Q: What does LDA (VWN) give for IrTi$_7$ [P2/m, No. 10] (remark: doubtful: it includes the strain energy of another functional's geometry)?
A: The relative energy E$_{rel}$ (reference: Fm$\bar{3}$m structure) is -111.2 meV atom⁻¹.

Task: estimate the PBEsol+D3(BJ) result for cubic tripotassium hexafluoroaluminate (starting from the Immm structure).
Answer: relative energy E$_{rel}$ (reference: Fm$\bar{3}$m structure) -0.01 meV atom⁻¹

Task: estimate the DFT-PBEsol result for MnCu$_2$Ga [P4/mmm, No. 123] (remark: not the ground state; doubtful: it relaxed to a cell whose proportions differ from the given one's by over 8%).
Answer: relative energy E$_{rel}$ (reference: Fm$\bar{3}$m structure) -5.50 meV atom⁻¹, ν$_{VRH}$ 0.300, longitudinal wave speed c$_L$ in a polycrystal 5.250 km s⁻¹, aggregate shear-wave velocity V$_S$ 2.805 km s⁻¹ and Debye temperature from elastic constants 405.6 K

Task: estimate the DFT-HSE06 result for AuPF6 [F-43m] (remark: doubtful: it includes the strain energy of another functional's geometry).
Answer: relative energy E$_{rel}$ (reference: Fm$\bar{3}$m structure) 5.99 meV atom⁻¹